DFT results

crystal; case; functional; remark; result
O vacancy with 2 added H near the a-SiO₂/a-InGaZnO₄ interface (model 2); 0.5 Å into the a-InGaZnO₄ from interface 1; r²SCAN; "one site in one model; one charge is only metastable; the glass itself may hold the carrier; includes a wider rearrangement of the stack; the same calculation in HSE06 missed its lab check"; (+2/0) charge transition level above the VBM of amorphous InGaZnO₄ 2.11 eV
near-interface oxygen vacancy in a-Al₂O₃/a-InGaZnO₄; 0.6 Å from interface 1 in a-Al₂O₃, coordinated by 3 Al; HISS; "one site in one model; one charge is only metastable; not converged with the cell's size; a lower structure may be missing; the same calculation in HSE06 missed its lab check"; (+2/0) charge transition level above the VBM of amorphous InGaZnO₄ 5.06 eV
an O vacancy with added H near the interface of amorphous HfO2 on amorphous InGaZnO4; 1.1 Å into the amorphous HfO2 from interface 1; HISS; "one site in one model; one charge is only metastable; the passivant doesn't stay bonded at the defect; a nearby site is lower; a lower state of another sort isn't counted; includes a wider rearrangement of the stack; its depth differs with its charge; the same calculation in HSE06 missed its lab check"; (+3/+2) charge transition level above the VBM of amorphous InGaZnO₄ 6.16 eV